Computed values

VFe2Co [#123], +1.5% [100] uniaxial strain, lateral dimensions fixed | rev-vdW-DF2 (remark: doubtful) | N(E) within ~0.2 eV of EF 1.054 states/eV per atom | ⟨vF⟩ 2.142 10⁵ m/s | electron spin polarization in an energy window around EF -67.41 % | maximum local spin moment 1.761 μ_B
chalcopyrite CuInSe2 [I-42d], +2.4% biaxial strain in the (100) plane | GGA-PBEsol | c lattice constant 11.88 angstrom | D_calc 5.709 g/cm³ | mean nearest-neighbour distance 2.467 angstrom | distance from copper to the closest atom in its first coordination shell 2.413 angstrom | maximum distance from Cu to its first-shell neighbors 2.415 angstrom | out-of-plane strain normal to (100) -3.279 %; vs experiment: unstrained CuInSe2 (chalcopyrite, I-42d): a = 5.785, c = 11.56 Å (298 K), density = 5.77 g/cm³
ordered Si0.5Ge0.25Sn0.25 [#115], -3% [001] uniaxial strain, lateral dimensions fixed | GW (G₀W₀@PBE) | calculated minimum direct energy gap 0.488 eV
ordered MoS0.5Se1.5 [#44], biaxial ε∥ = +2%, (010) plane | rev-vdW-DF2 | hole effective mass (harmonic mean over directions) 0.814 m_e | energy difference ΔE with respect to the unstrained lattice 10.34 meV per atom | average in-plane normal stress (+ tensile, − compressive) 4.195 GPa
Al3BAs4 [#8] | GGA-PBEsol | me* 0.14 m_e
rock-salt TiN | BLYP | N(E) within ~0.2 eV of EF 0.462 states/eV per atom | ⟨vF⟩ 6.514 10⁵ m/s
alpha-SnO, biaxial ε∥ = +1.2%, (001) plane | PBE+D3(BJ) (remark: without LO-TO splitting) | ω_max(Γ) 429 1/cm
HfSe2, sheet | PET-OMAD-S (machine-learned potential) (remark: without LO-TO splitting) | ω_max(Γ) 219 1/cm